At the HISS level, a Si vacancy with added 2 H near the interface of nitrided SiO2 on 4H-SiC(11-20) (depth 2.2 Å in 4H-SiC, interface 1) (remark: one site in one model; the defect moves or rebonds away from this site; includes a wider rearrangement of the stack; a broken-symmetry spin state; the same calculation in HSE06 missed its lab check) shows a Fermi level above the 4H-SiC VBM at which charge states +2 and 0 have equal formation energy of 0.76 eV.
According to HISS, interstitial C near the interface of Al2O3 on 4H-SiC(0001) (0.7 Å into the amorphous Al2O3 from interface 1, the Si face, (0001), of 4H-SiC against Al2O3, bonded to 1 C + 3 Si at charge +2, bonded to 4 Si at charge -2) (remark: one site in one model; a metastable level in HSE06; includes a wider rearrangement of the stack; its depth differs with its charge; the same calculation in HSE06 missed its lab check) has a Fermi level above the 4H-SiC VBM at which charge states +2 and +1 have equal formation energy of 3.13 eV.